{"compound": "Rb₂FeSe₂O₆", "space_group": "R3̄m, rhombohedral", "method": "MS0", "theoretical largest energy gap near the Fermi level [eV]": 1.569, "theoretical occupied-unoccupied gap [eV]": 0.000}
{"compound": "KCuTe", "space_group": "P63/mmc", "system": "Cd substituting for Cu, 1 in 8", "method": "DD-RSH-CAM", "theoretical largest energy gap near the Fermi level [eV]": 1.196, "theoretical occupied-unoccupied gap [eV]": 0.000}
{"compound": "rock-salt ZnO", "space_group": "Fm-3m", "system": "V substituting for Zn, 12.5% V", "method": "BLYP", "remark": "doubtful: the moment doesn't fit the electron count, so bands are partly filled on this k-mesh", "theoretical largest energy gap near the Fermi level [eV]": 1.376, "theoretical occupied-unoccupied gap [eV]": 0.000, "experiment": "undoped ZnO (hexagonal): band gap = 3.2 eV (300 K, direct)"}
{"compound": "K₄AuCuAs₂", "space_group": "C2/m, monoclinic", "method": "HSE06", "theoretical largest energy gap near the Fermi level [eV]": 1.691, "theoretical occupied-unoccupied gap [eV]": 1.691}